DFT results

Task: estimate the HSE06 on r2SCAN geometries result for an O atom (bonded to 3 In and 1 Zn; 3.25 Å from the defect) at an O vacancy (charge +2; the missing O was bonded to 2 In, 1 Ga and 1 Zn; nearest metals Ga at 2.1 Å, In at 2.4 Å, Zn at 2.6 Å, In at 2.8 Å and Zn at 3.2 Å) in amorphous InGaZnO4 (a-InGaZnO4) (remark: such values missed their lab check; a learned potential made the glass; includes a lasting rearrangement of the glass).
Answer: ¹⁷O quadrupolar coupling constant C_Q -3.01 MHz